First-principles data

| compound | symmetry | system | method | remark | result |
|---|---|---|---|---|---|
| CrGeO2 | R-3m, rhombohedral | - | PET-OMat-S (machine-learned potential) | - | cell volume per atom 12.5 A^3/atom |
| Zr4MnFeZn2 | P4/mmm | 1 + 1 superlattice | AM05 | - | DOS within ~0.4 eV of E_F 0.776 states/eV per atom |
| ZnHg5SeSTe4 | P3m1, trigonal | 1/1 SL | r²SCAN | - | formation energy from the elements -0.25 eV/atom |
| A15 Nb3Sn | Pm-3n | - | HSEsol | - | DOS within ~0.4 eV of E_F 0.959 states/eV per atom |
| La2C2N4BrCl | P-1 | 2 + 2 superlattice | SevenNet-0 (machine-learned potential) | - | bulk modulus B 71 GPa |
| GaZnRu2Cr | P4/mmm, tetragonal | 1/1 SL | AM05 | - | net magnetic moment μ 0.22 μB/atom |
| Zr3Ti3CN2 | P31m | 1 + 1 superlattice | HSE | doubtful | cell volume per atom 14.5 A^3/atom |
| Sn2Co2Cu2AuAg | Pmmm, orthorhombic | 1/1 SL | HISS | - | calculated bandgap energy 0.00 eV |